When RhSbO4 [I41md] is calculated with r2SCAN+rVV10, the formation energy per atom is -1.36 eV atom⁻¹.
When Co₃V₃O₈ [R3̄m] is calculated with r2SCAN meta-GGA, the formation energy per atom is -2.04 eV atom⁻¹.
When NaLiZnS₂ [P3m1] is calculated with r2SCANh, the formation energy per atom is -1.29 eV atom⁻¹.
When CoPt5Ge [P4/mmm] is calculated with DFT (PBE), the formation energy per atom is -0.18 eV atom⁻¹.
We ran DFT (PBE) on RbFeCl3 [Amm2] and found that its formation energy per atom is -1.30 eV atom⁻¹.
When TiTaOs₂ [P4/mmm] is calculated with DFT (PBE), the formation energy per atom is -0.47 eV atom⁻¹.
When La₄CNTeCl₃ [R3m] is calculated with r2SCAN+D4, the formation energy per atom is -1.70 eV atom⁻¹.
When Hg₂S₂O₆ [R3̄] is calculated with r2SCAN meta-GGA, the formation energy per atom is -0.99 eV atom⁻¹.
We ran r2SCAN meta-GGA on Mg(ClO4)2 [P-3] and found that its formation energy per atom is -0.53 eV atom⁻¹. Experimentally, Mg(ClO4)2 (P21/c) has a formation enthalpy of -588.3 kJ/mol (298 K).
We ran r2SCAN meta-GGA on cooperite (PtS) (NSP calculation) and found that its formation energy per atom is -0.55 eV atom⁻¹. Experiment gives PtS (cooperite, P42/mmc) a formation enthalpy of -81.6 kJ/mol.
When Li₅Mn₂CoP₂H₆ [C2/m] is calculated with r2SCAN meta-GGA, the formation energy per atom is -0.48 eV atom⁻¹.
We ran r2SCAN+rVV10 on RbCrI3 [C2/c] and found that its formation energy per atom is -1.03 eV atom⁻¹.
We ran HSE06 hybrid DFT on Nb(BO₃)(TeO₃) [P3] and found that its formation energy per atom is -2.06 eV atom⁻¹.
We ran r2SCAN+rVV10 on K₄PtSe₅ [Pmma] (NSP calculation) and found that its formation energy per atom is -0.98 eV atom⁻¹.
When Zn₂ThSe₄ [Cccm] is calculated with r2SCAN+rVV10, the formation energy per atom is -1.25 eV atom⁻¹.
We ran DFT (PBE) on W₅Pd₄Si₄ [I4/m] and found that its formation energy per atom is -0.20 eV atom⁻¹.
We ran r2SCAN meta-GGA on MgFe₂CrO₆ [Pna2₁] and found that its formation energy per atom is -2.05 eV atom⁻¹.
We ran r2SCAN+rVV10 on CaGdAgS₃ [C2/m] and found that its formation energy per atom is -1.82 eV atom⁻¹.
When Na₂Pd(SeO₄)₂ [P1̄] is calculated with r2SCAN meta-GGA, the formation energy per atom is -1.08 eV atom⁻¹.
We ran r2SCAN+rVV10 on BaSiOS2 [P21] and found that its formation energy per atom is -2.17 eV atom⁻¹.
When SrGe(AsO₄)₂ [C2/m] is calculated with HSE06 hybrid DFT, the formation energy per atom is -1.77 eV atom⁻¹.
We ran r2SCAN+rVV10 on BaAuF [P4/nmm] and found that its formation energy per atom is -2.38 eV atom⁻¹.
When La₆Co₁₃Pb [I4/mcm] is calculated with r2SCAN meta-GGA, the formation energy per atom is -0.12 eV atom⁻¹.
We ran r2SCAN meta-GGA on VFeCoGe [F4̄3m] and found that its formation energy per atom is -0.18 eV atom⁻¹.